- a C dangling bond (backed by three C) near the interface of SiO2 on diamond(111), 0.9 Å into the diamond from interface 1: hybrid DFT (HSE06) (remark: one site in one model; one charge is only metastable; this method failed its lab check on Si and SiC) transition level above valence band of diamond (+1/0) -0.05 eV, transition level below conduction band of diamond (+1/0) 5.35 eV, E(+1/0) − EV, with EV of amorphous SiO₂ 3.60 eV, Ec − E(+1/0), amorphous SiO₂ 3.87 eV